{"formula": "B2 AlNi", "sg": "Pm3̄m", "case": "ε_biax = +4.5% in the (111) plane", "xc": "r²SCAN", "remark": "without LO-TO splitting", "highest zone-center phonon [cm⁻¹]": 328}
{"formula": "LaHfPt₂", "sg": "Amm2", "xc": "PET-OMAD-S (machine-learned potential)", "remark": "without LO-TO splitting", "highest zone-center phonon [cm⁻¹]": 153}